DFT results

DFT-HSE06 run on monoclinic iron(III) niobate [#13] (remark: not the ground state) finished: net magnetic moment = 0.8 μB per atom
DFT-PBE run on Cu1 Ge1 La1 V1 [#62] finished: net magnetic moment = 0.7 μB per atom
LAK run on Nb1 O4 V1 [#113], fixed TaNbO4 cell finished: net magnetic moment = 0.3 μB per atom
LDA (VWN) run on ordered Ba0.5Sr0.5RuO3 [#225] finished: net magnetic moment = 0.2 μB per atom